| Compound | Case | Functional | Remark | Result |
|---|---|---|---|---|
| α-cristobalite SiO<sub>2</sub>(101) with 4.9 Q³ silanols/nm² | O atom (bonded to C and Al) of intact adsorbed Al(OEt)3, θ = 0.61 nm⁻² | PBEsol ΔSCF on r2SCAN+rVV10 geometries | its lab check passed, but had no case like this | O 1s BE (vs. E<sub>vac</sub> of the adsorbate-free surface, one-point calibration to experiment) 536.67 eV; XPS chemical shift of O 1s from the substrate component -1.27 eV |
| β-Ga<sub>2</sub>O<sub>3</sub> (010) surface without adsorbates | surface O atom (bonded to Ga, and to Mo of the adsorbate; 0.2 Å above the adsorbate-free surface's top heavy atom) beside intact adsorbed MoO2Cl2, θ = 0.73 nm⁻² | HSE06 ΔSCF on r2SCAN+rVV10 geometries | its lab check passed, but had no case like this; the surface is metastable, as it has a lower form; at best metastable, as a reacted form is lower | O 1s BE (vs. E<sub>vac</sub> of the adsorbate-free surface, one-point calibration to experiment) 537.20 eV; XPS chemical shift of O 1s from the substrate component 0.90 eV |
| pristine monoclinic HfO<sub>2</sub>(001) | O atom (in HO2; bonded to O, and to Hf of the surface) of reacted H2O2 (split into HO2 (on Hf) and H (on O)), θ = 0.95 nm⁻² | PBEsol ΔSCF on r2SCAN+rVV10 geometries | its lab check passed, but had no case like this; the surface is metastable, as it has a lower form; other products may be lower; less sure, as electrons probably drifted into a level that the hole pulls down | O 1s BE (vs. E<sub>vac</sub> of the adsorbate-free surface, one-point calibration to experiment) 538.03 eV; XPS chemical shift of O 1s from the substrate component 1.85 eV |
| hydroxylated α-Al<sub>2</sub>O<sub>3</sub>(0001) surface with 15.3 bridging OH groups per nm² | surface O atom (bonded to 2 Al, and to Zr of the adsorbate; accepting an H bond from O; level with the adsorbate-free surface's top heavy atom) beside the adsorbed product of the step O-H* + Zr(NEtMe)4 → O-Zr(NEtMe)3* + HNEtMe, θ = 0.73 nm⁻² | PBEsol ΔSCF on r2SCAN+rVV10 geometries | its lab check passed, but had no case like this; the product may have lower forms | O 1s BE (vs. E<sub>vac</sub> of the adsorbate-free surface, one-point calibration to experiment) 533.47 eV; XPS chemical shift of O 1s from the substrate component -0.87 eV |
| wurtzite ZnO(10-10) face after fluorination to 11.9 F atoms per nm² | surface O atom (bonded to 2 Zn, and to Si of the adsorbate; 1.5 Å below the adsorbate-free surface's top heavy atom) beside reacted SiHCl3 (split into Cl2HSi (on O) and Cl (on Zn)), θ = 0.75 nm⁻² | r2SCAN ΔSCF on r2SCAN+rVV10 geometries | its lab check passed, but had no case like this; the surface is metastable, as it has a lower form; other products may be lower | O 1s BE (vs. E<sub>vac</sub> of the adsorbate-free surface, one-point calibration to experiment) 538.75 eV; XPS chemical shift of O 1s from the substrate component 1.58 eV; O 1s core-level shift excluding final-state screening, relative to the same line of the substrate 0.76 eV; final-state term of ΔE<sub>B</sub>(O 1s) relative to the substrate peak 0.82 eV |